Compound	Symmetry	System	Method	Unpaired-electron count n_unp at a net charge of +2	Unpaired-electron count n_unp at a net charge of +1	Unpaired-electron count n_unp at a net charge of 0	Unpaired-electron count n_unp at a net charge of -1	Unpaired-electron count n_unp at a net charge of -2
AgVO3·H2O	No. 62	O vacancy, on the 4c site with fractional coordinates (0.45, 0.25, 0.84)	r2SCAN+rVV10 with HSE06 band edges	0.00	1	0.00	1	0.00